Simulation summary

triclinic Cu8In6RhSnO16 (P-1) / r²SCAN / formation energy from the elements -1.23 eV/atom
SnGeO (C2/m) / r²SCAN+rVV10 / volume per atom 19.0 Å³ per atom
tetragonal TaO2(NO3) (P-421m) / r²SCAN+rVV10 / theoretical Eg 3.96 eV
chalcopyrite copper gallium diselenide / r²SCAN / G 32 GPa / elastic modulus (E) 84 GPa
Os5Ir2B7 (P-6m2) / r²SCAN / volume per atom 10.4 Å³ per atom
TlNi2Te3 (P-3m1) / r²SCAN+rVV10 / bulk modulus K 39 GPa
Ag2Zn2SiO5 (P-1) / r²SCAN / theoretical smallest direct gap 0.48 eV
In4C4PH12ClF12 (F-43m) / HSEsol / magnetic moment per atom 0.00 Bohr magnetons per atom
tetragonal BiCrO4 (I41md) / r²SCAN+U / magnetic moment per atom 0.00 Bohr magnetons per atom
tetragonal Pt2ZrSe4 (I41/a) / r²SCAN+rVV10 / magnetic moment per atom 0.00 Bohr magnetons per atom
cubic CsGeI3 (Pm-3m), (110) surface / r²SCAN (remark: perhaps lowered by a distortion) / surface formation energy 0.09 J/m²
trigonal Cu3AsP (P-3m1) / r²SCAN+rVV10 / formation energy from the elements -0.06 eV/atom
monoclinic AgPtAuO2 (P2/m) / r²SCAN (remark: the magnetic order is undecided) / magnitude of the spin polarization at the Fermi level 26 %
Sc2CF2 (P-3m1) / HSE / theoretical Eg 1.85 eV
orthorhombic SrNb (Cmcm) / r²SCAN / crystallographic density Dx 4.75 g cm⁻³ / signed distance to the hull of all other phases (positive above) 832 meV/atom / atomization energy per atom 3.28 eV/atom / DOS(EF) 0.78 per eV per atom
rhombohedral Tl2Mg3PdO8 (R-3m) / r²SCAN / bulk modulus K 143 GPa
hexagonal cobalt(II) sulfide (P63mc) / r²SCAN+rVV10 / crystallographic density Dx 4.28 g cm⁻³ / atomization energy per atom 4.50 eV/atom [observed: CoS (P63/mmc): density 5.95 g/cm³, cohesive energy 805 kJ/mol (heats of formation)]
trigonal In5Mo6O19 (P321) / r²SCAN / volume per atom 12.1 Å³ per atom
rhombohedral Ba2NbMoO6 (R-3m) / HSE / site magnetic moment (max.) 1.42 μ_B / net magnetization 0.00 T / energy change from FM to the most stable non-FM ordering -265 meV per magnetic atom
TiCo3 (I4/mmm) / r²SCAN / magnetic moment per atom 0.92 Bohr magnetons per atom
monoclinic CoSnSi2 (P2/c) / r²SCAN / volume per atom 16.7 Å³ per atom
zinc-blende manganese mononitride / GGA-PBEsol / G 33 GPa / elastic modulus (E) 97 GPa
LaGa2P3 (Pmc21) / r²SCAN+rVV10 / magnetic moment per atom 0.00 Bohr magnetons per atom
orthorhombic ScRu3Ge (Pnma) / r²SCAN / formation energy from the elements -0.46 eV/atom